## Ta$_5$V$_5$Ge$_6$ (Amm2, No. 38), Sn substitutional on Ge ($\mathrm{Sn_{Ge}}$) (site 2 of 4), 1 in 12
r2SCAN results
cell parameter a: 5.022 Å
b lattice parameter: 12.94 Å
cell parameter along the c axis: 7.535 Å
average distance from the dopant site to its 11 nearest neighbors: 2.769 Å
ΔV$_{atom}$/V$_{atom}$: 1.543 %

## SrSnS$_2$F (P4/nmm, No. 129), neutral Sr vacancy defect (VSr), 40-atom cell, from the pure elements
HSE06 results
remark: doubtful: it includes the strain energy of another functional's geometry
ΔE$_f$: 8.4 eV

## In3AlN2As2 (Cm), Ge substituting for In (next to 1 N), 1 in 12
PBEsol results
density of states within about 0.4 eV of the Fermi energy: 0.162 states/eV per atom

## Pb4S3Se (P21/m), (010) surface, 8.4 Å film
LDA results
IP: 4.8 eV

## Ge$_9$C (Imm2, No. 44)
r2SCAN+D3(BJ) results
density of states within about 0.2 eV of the Fermi energy: 0.041 states/eV per atom

## BaInGaO$_4$ (Imma, No. 74)
PBEsol results
shear modulus (VRH average): 24.48 GPa
polycrystalline Young's modulus (Hill): 68.85 GPa
Poisson's ratio (Voigt–Reuss–Hill average): 0.407
polycrystalline P-wave velocity: 4.974 km s⁻¹
isotropic aggregate V$_S$: 1.974 km s⁻¹
θ$_D$^el: 272.6 K

## Cd$_7$Se$_3$Te$_4$ (R3m, No. 160), Br substitutional on Te (BrTe) (site 1 of 4), 1 in 12
SevenNet-l3i5 (machine-learned potential) results
substitution energy E$_{sub}$: -0.5 eV

## TaCo$_2$Ni, slab cut parallel to the (100) plane, about 9 Å thick
r2SCAN results
magnetic moment per atom: 0.7 μB per atom

## Ba$_2$Mg$_6$Ge$_3$ (P$\bar{6}$2m, No. 189)
SCAN+rVV10 results
remark: doubtful: it includes the strain energy of another functional's geometry
heat of formation: -0.4 eV per atom

## (110) Cs$_2$TaBr$_6$ surface (Fm$\bar{3}$m, No. 225), 11.3 Å film
rev-vdW-DF2 results
density of states within about 0.2 eV of the Fermi energy: 1.268 states/eV per atom

## Sb$_2$SSe$_2$ (R$\bar{3}$m, No. 166)
rev-vdW-DF2 results
mean atomic volume: 26 Å³ per atom

## Co2PdPtNi8 (C2/m)
PBEsol results
mean atomic volume: 11 Å³ per atom

## Rb$_3$CoH$_6$ (Fm$\bar{3}$m, No. 225)
PBEsol results
cell parameter a: 8.418 Å

## GeSe (R$\bar{3}$m, No. 166), two-dimensional structure, 1 layer
rVV10 results
electron band mass: 0.33 m_e

## ordered PtS$_{1.5}$Se$_{0.5}$ (C2/m, No. 12), two-dimensional structure, 1 layer
HSE06+D3 results
theoretical bandgap: 2.4 eV

## Sc2SnS4 (P4/mmm), N substituting for S (next to 4 Sc and 2 Sn), 6.25% N
r2SCAN results
density of states within about 0.4 eV of the Fermi energy: 0.263 states/eV per atom